First-principles data

Crystal, Symmetry, System, Method, Result
Tm2In, P63/mmc, at 4 GPa, DFT-PBEsol, net magnetization 0.92 μ_B/atom
Rb3CrO3F3, R3, -, DFT-PBEsol, bulk modulus K 33 GPa
La2Rh4FeNiB2, I4/mmm, -, DFT-r2SCAN, net magnetization 0.19 μ_B/atom
TiMo2Si2C5, P3m1, -, vdW-DF3-opt2, electronic DOS in a window of about ±0.2 eV centered on the Fermi energy 0.367 states/eV per atom